Calculated properties

We ran DFT (PBEsol) on Ga2Al2N3P [Cmm2, #35] (remark: doubtful: the gap is so narrow that the bands may be inverted) and found that its electron effective mass m* is 0.30 m0.
We ran DFT (r2SCAN) on BaPbLu4O8 [Amm2] and found that its electron effective mass m* is 0.71 m0.
We ran DFT (PBEsol) on Ga4BAs5 [I-4m2, #119] and found that its electron effective mass m* is 0.09 m0.
When CuAl5O8 [F-43m] is calculated with hybrid DFT (HSE06), the electron effective mass m* is 0.38 m0.
When Na2Li2SnO4 [C2/m, #12] is calculated with DFT (r2SCAN), the electron effective mass m* is 0.40 m0.
We ran DFT (PBEsol) on B6SbP5 [P31m, #157] and found that its electron effective mass m* is 0.38 m0.
We ran DFT (r2SCAN) on La2CuBiS5 [Ima2, #46] and found that its electron effective mass m* is 0.62 m0.
We ran hybrid DFT (HSE06) on HgAl4As4S [R3m, #160] and found that its electron effective mass m* is 0.15 m0.